At the DFT-r2SCAN level, In14Ca13 [C2/m] shows an electrons per atom (filled shells, In 5s) of 1.3, a band centre from the Fermi level (filled shells, In 5s) of -5.40 eV, an electrons per atom (filled shells, In 5p) of 2.8 and a band centre from the Fermi level (filled shells, In 5p) of -1.90 eV.
According to r2SCAN+rVV10, C10H8N4O14SYb2 [C2/c] has an electrons per atom (filled shells, O 2p) of 4.8, a band centre from the valence band top (filled shells, O 2p) of -3.26 eV, an electrons per atom (filled shells, N 2p) of 3.6, a band centre from the valence band top (filled shells, N 2p) of -4.85 eV, an electrons per atom (filled shells, H 1s) of 0.5 and a band centre from the valence band top (filled shells, H 1s) of -7.06 eV.
According to r2SCAN+rVV10, Au3Pd3Te8 [R-3m] has an electrons per atom (filled shells, Te 5p) of 4.2 and a band centre from the Fermi level (filled shells, Te 5p) of -3.54 eV.
According to DFT-r2SCAN, Ga2InPd2Sr [P-3m1] has an electrons per atom (filled shells, Pd 4d) of 9.3, a band centre from the Fermi level (filled shells, Pd 4d) of -3.37 eV, an electrons per atom (filled shells, In 5s) of 1.0, a band centre from the Fermi level (filled shells, In 5s) of -6.46 eV, an electrons per atom (filled shells, In 5p) of 2.0 and a band centre from the Fermi level (filled shells, In 5p) of -4.16 eV.